Simulation summary

compound; symmetry; method; result
CdSr; Pm3̄m; LDA (VWN); "density of states within about 0.2 eV of the Fermi energy 0.676 states/eV per atom; Fermi-surface average of vF 5.785 10⁵ m/s"
Ir3Cu3Al2; R-3m; PBE; density of states within about 0.2 eV of the Fermi energy 0.665 states/eV per atom
WNbCN; P-6m2; WC; "density of states within about 0.2 eV of the Fermi energy 0.456 states/eV per atom; Fermi-surface average of vF 5.005 10⁵ m/s"
FeLi₂O₂; P3̄m1; PBE; "density of states within about 0.2 eV of the Fermi energy 0.330 states/eV per atom; spin polarization P close to the Fermi level -100 %; maximum spin magnetic moment on a single atom 3.538 Bohr magnetons"